{"compound": "RhSi", "space_group": "Pnma", "system": "0.2 atomic percent excess silicon", "method": "RPBE + transition-state theory with r2SCAN vibrations", "remark": "the same calculation in r2SCAN missed its lab check on diffusion in compounds; a lower path may exist", "activation energy for net-transport (not tracer) diffusion of Rh along the a axis at 300 °C [eV]": 2.94, "log₁₀ of the a-axis Rh diffusivity for net mass transport (not the tracer diffusivity) in cm²/s at 100 °C": -41.8, "log₁₀ of the a-axis Rh diffusivity for net mass transport (not the tracer diffusivity) in cm²/s at 300 °C": -28.4, "log₁₀ of the a-axis Rh diffusivity for net mass transport (not the tracer diffusivity) in cm²/s at 400 °C": -24.5}